First-principles data

[r2SCAN] O vacancy near the a-Al2O3/c-In2O3(001) (bixbyite) interface, 0.1 Å into the bixbyite In2O3 from interface 2, total charge 0, reaction: the O vacancy + H2 → 2 H on its cations (remark: one path at one site in one model; may include a change elsewhere in the stack; more than one step, with one saddle converged; not checked against measurements): forward barrier = 0.90 eV, reverse barrier = 1.65 eV
[HSE06] a C dangling bond (backed by three C, a C on a Si site of the top layer) with added F near the interface of SiO2 on the polar faces of 4H-SiC (model 4), 1.1 Å into the 4H-SiC from interface 1, the Si face, (0001), of 4H-SiC against SiO2 (remark: one site in one model; the site was built around H, so may be tight; a lower structure may be missing; not checked against measurements): binding energy (positive if bound) relative to a free F atom (charge 0 before and after) = 4.41 eV, binding energy (positive if bound) relative to a free F atom (Fermi level at the VBM of 4H-SiC) = 2.93 eV, binding energy (positive if bound) relative to a free F atom (Fermi level at mid-gap of 4H-SiC) = 4.41 eV, binding energy (positive if bound) relative to a free F atom (Fermi level at the CBM of 4H-SiC) = 4.41 eV
[PBEsol] interstitial C at the coincidence interface of tetragonal MoSi2(110) with Ru(0001), area per solute 1.24 nm², surface cell ratio 7:19, relative rotation 4.2°, residual Ru strain 1.6% / 1.3% (remark: not checked against measurements; an idealized interface, with no sites tried inside the Ru): segregation energy from an interstitial site in bulk MoSi2 (negative if bound) (most stable site) = -3.49 eV
[HSE06] Si site occupied by Ta in a stack of amorphous SiO2 between two TaN(001) contacts with an extra 4.0 O per nm², 2.2 Å from the outermost electrode plane at interface 1, site bonded to 4 O, 8.0×10¹³ cm⁻² (remark: one site in one model; the defect moves or rebonds away from this site; includes another atom's leaving its site): number of Bader electrons that the electrode gains from the defect = 0.55, Bader charge of the Ta atom = 3.03 e
[scalar-relativistic r2SCAN] single gas-phase pair of neutral Sc and Co atoms, lowest-energy electronic solution found: energy of the next electron configuration found above the lowest (0.2 Å apart) = 0.73 eV, energy of the next electron configuration found above the lowest (0.35 Å apart) = 0.69 eV, energy of the next electron configuration found above the lowest (0.4 Å apart) = 0.27 eV, energy of the next electron configuration found above the lowest (0.45 Å apart) = 0.30 eV, energy of the next electron configuration found above the lowest (0.5 Å apart) = 0.14 eV, energy of the next electron configuration found above the lowest (0.6 Å apart) = 0.74 eV
[rev-vdW-DF2] Ni in place of one Rh atom 4.3 Å below the Rh(111) surface: height of Ni above the clean surface's top atoms = -4.36 Å, displacement of Ni from the lattice site = 0.02 Å, distance from Ni to the nearest Rh = 2.66 Å, Bader charge of Ni = 0.17 e, largest displacement of a host atom = 0.03 Å
[transition-state theory on ωB97M-V//r2SCAN+rVV10] a-SiO2 with an OH site density of 4.1 sites/nm², reaction O-H* + Hf(MeCp)2Me(OMe) → O-Hf(MeCp)2Me* + MeOH (Hf(MeCp)2Me(OMe) = methoxo(methyl)bis(methylcyclopentadienyl)hafnium) at a full inhibitor layer of bis(dimethylamino)dimethylsilane (bound by SiMe2(NMe2)2 + H* → SiC4H12N* + C2H7N; 2.1 per nm²), cell footprint 1.45 nm², gas pressure set to 10 Pa (remark: not checked against measurements; one patch of a glass that a learned potential made; the slab has a lower form; with estimated vibrations): log10 of the rate constant of the reaction from the adsorbed state in s⁻¹ (250 °C) = -2.8
[r2SCAN+rVV10] monoclinic (P21/c) HfO2 with Ba on 3.12% of the cation sites and compensating vacancies on 1.56% of the O sites, stress-free, one quasi-random Hf31BaO63 cell (remark: not checked against measurements): shortest edge of the pseudocubic cell = 5.090 Å, middle edge of the pseudocubic cell = 5.212 Å, longest edge of the pseudocubic cell = 5.265 Å
[r2SCAN] beta-trisilicon tetranitride (space group P63/m), complex formed by silicon-site boron and silicon-site phosphorus, in the q = 0 charge state: Bader charge of N (one atom 0.9 Å from the defect's centre) = -2.14 e, Bader charge of N (mean over 2 atoms 2.1 Å from the defect's centre) = -2.27 e, Bader charge of N (mean over 2 atoms 2.2 Å from the defect's centre) = -2.25 e, Bader charge of Si (one atom 2.6 Å from the defect's centre) = 3.07 e, Bader charge of Si (one atom 2.7 Å from the defect's centre) = 3.08 e, Bader charge of N (one atom 2.9 Å from the defect's centre) = -2.26 e
[PBE0-D3(BJ)/SMD//B3LYP-D4 with no outer waters] aqueous conversion of [Bi(NH3)4(H2O)4]³⁺ (distorted dodecahedral, singlet) to [Bi(NH3)4(H2O)3]³⁺ (pentagonal bipyramidal, singlet), H₂O(l) used to balance the equation (remark: not checked against measurements): standard Gibbs energy change at 25 °C = -3.5 kJ/mol
[PBEsol + Boltzmann transport] hcp Mg (space group P63/mmc): phonon-limited resistivity at 295 K (along a) = 3.94 μΩ cm, phonon-limited resistivity at 295 K (along c) = 3.34 μΩ cm, phonon-limited resistivity at 295 K (averaged over directions) = 3.72 μΩ cm
[transition-state theory on ωB97M-V//r2SCAN+rVV10] otherwise H-passivated 4H-SiC(11-20), reaction H2(g) + Cl* → H* + HCl(g) (exchange with a surface group; the two bonds swap partners) at a surface Si atom, H on an adjacent C, 1.07 nm² surface cell (remark: not checked against measurements): log10 of the rate of crossing the barrier in s⁻¹ (from the gas at 1 Torr, per free site, 1100 °C) = -4.7, log10 of the rate of crossing the barrier in s⁻¹ (from the gas at 1 Torr, per free site, 1350 °C) = -3.3, log10 of the rate of crossing the barrier in s⁻¹ (from the gas at 1 Torr, per free site, 1600 °C) = -2.2
[HSE06-D3(BJ)//r2SCAN+rVV10] α-AlF3(01-12) decorated with a single added AlF3 unit, reaction Al(NH3)2* + 3 F* → AlF3(NH3)2(g) at the added Al atom (originally bonded to 5 F), 1.92 nm² surface cell (remark: not checked against measurements; a state may be metastable): desorption energy of the etch product = 3.32 eV
[PBE0-D3(BJ)//ωB97X-D3(BJ)] gas-phase dissociative ionization e⁻ + CrO2HEt → Cr(O)HEt⁺ (rearranged) + O + 2 e⁻ (remark: not checked against measurements; the double hybrid and the other functionals disagree): thermochemical threshold energy at 0 K = 11.09 eV
[HSE06 ΔSCF on r2SCAN geometries] diamond-cubic germanium (space group Fd-3m), complex formed by a substitutional nitrogen dopant and an interstitial oxygen atom, at the measured lattice, charge +1, atom: Ge with 1 O at 1.76 Å, 1 N at 2.04 Å and 2 Ge at 2.51 Å, 1.8 Å from the defect (remark: such values missed their lab check; one k-point can split like atoms by about 0.3 eV; it made Ge-O's shifts about four times too small): core-level Ge 2p binding-energy shift (relative to the perfect crystal) = 1.13 eV
[LDA] rutile TiO2 with 1 Si for Ti in 8 formula units, (110) film clamped to the lattice of RuO2, space group P1, the ideal rutile cell's axes a ≤ b (remark: not checked against measurements; for one orientation of the dopants; the cell is polar, so this may be a frozen ferroelectric's response; undoped rutile TiO2 comes out much too soft; includes local shifts around the defects): ionic polarization from formal charges = 12.8 μC/cm²
[transition-state theory on optB88-vdW//r2SCAN+rVV10 (no better than guessing on published processes)] W(110) (bare) against a-Si3N4 terminated by NH2 at 4.3 per nm² and NH at 4.3 per nm², initial uptake of tetrakis(dimethylamido)hafnium after the inhibitor trimethoxy(phenyl)silane (100 Pa; a layer with a one-molecule gap in each cell wherever it stays), at 10 Pa precursor (remark: r2SCAN+rVV10 missed its lab check on sticking probabilities; first steps on ideal surfaces, not a film's selectivity; one patch of a glass that a learned potential made; the slab has a lower form; this approach missed its lab check on selectivity; uptake on W(110) may be too high): log10 of the uptake rate on W(110) over that on Si3N4 (150 °C) = 0.3, log10 of the uptake rate on W(110) over that on Si3N4 (250 °C) = 1.9, log10 of the uptake rate on W(110) over that on Si3N4 (350 °C) = 3.3
[B2GP-PLYP-D3(BJ)//ωB97X-D3(BJ)] the gas-phase dissociation Co(CO)(NO)(PH3) → Co(CO)(NO) + PH3 (remark: not checked against measurements): bond dissociation energy at 0 K = 1.27 eV
[rev-vdW-DF2] reaction MoF* → Mo* + F* on Mo(321) precovered with 5.4 F per nm², surface cell area 1.11 nm² (remark: this method missed its lab check on clean surfaces' barriers; the layer rearranges into a higher form than its reference, and a lower one may exist): activation barrier from the adsorbed reactant = 0.64 eV
[r2SCAN] Al vacancy on Al-terminated D513 Ni2Al3(10-10), bulk-truncated surface, most stable termination (remark: this method missed its lab check on pure metals' adatoms): migration barrier (along [010]) = 1.54 eV, activation energy of diffusion, formation plus migration (along [010], stoichiometric crystal at 300 °C) = 2.43 eV, migration barrier (across [010]) = 2.15 eV, activation energy of diffusion, formation plus migration (across [010], stoichiometric crystal at 300 °C) = 3.05 eV
[rev-vdW-DF2] solid Sn(C7H5O2)2 (C7H5O2 has SMILES O=c1cccccc1[O-]), molecular crystal in the P-1 structure, primitive cell of 2 formula units: mean Sn-O bond length = 2.240 Å, shortest intermolecular O-H contact = 2.26 Å, shortest intermolecular C-C contact = 3.26 Å, shortest intermolecular H-H contact = 2.19 Å, shortest intermolecular Sn-C contact = 3.65 Å
[LAK on r2SCAN geometries] amorphous Ga2O3 (a-Ga2O3), Ga atom (bonded to 5 O at 1.81 to 2.28 Å), non-defective cell, melt-quench realization 3 (remark: such values missed their lab check; a learned potential made the glass): quadrupole coupling C_Q of ⁷¹Ga = -27.9 MHz
[r2SCAN+rVV10] wurtzite GaN alloyed with Sr and Ti at 4.17% and 4.17% of the cation sites, respectively, relaxed lattice parameters and positions (zero stress), one Ga44Sr2Ti2N48 SQS, no configurational averaging (remark: not checked against measurements): lattice constant a = 3.214 Å, lattice constant c = 5.210 Å
[PBEsol on r2SCAN+rVV10 geometries] perovskite-phase SrTiO3 with Hf occupying 1 of the Ti sites in 4 formula units, (001) film, -1% epitaxial strain, P4 structure, pseudocubic cell with a ≤ b (remark: this method missed its lab check; functionals give different space groups; for one orientation of the dopants): optical permittivity along a = 5.68, optical permittivity along b = 5.68, optical permittivity along c = 5.48